Crystal  Symmetry  Case  Functional  Remark  Result
wurtzite aluminum nitride  #186  antimony on the nitrogen site (Sb_N), charge +3, spin 3/2, about C3v symmetry, nucleus: N with 4 Al at 1.83 to 1.92 Å, 3.17 Å from the atom with the most spin, mean of 6 alike  HSE  the ground state is unsure; the sign means little, as η is near 1  ¹⁴N nuclear quadrupole coupling constant -0.32 MHz; η_EFG 0.98
zinc-blende boron nitride  -  magnesium–hydrogen defect pair (Mg_B–H_i), charge -1, spin 1/2, about C3v symmetry, nucleus: N with 4 B at 1.54 to 1.61 Å, 1.83 Å from the atom with the most spin, mean of 3 alike  r2SCAN on HSE06 geometries  this charge is never the stable one  ¹⁴N nuclear quadrupole coupling constant 0.23 MHz; local spin population from Voronoi analysis 0.054 electrons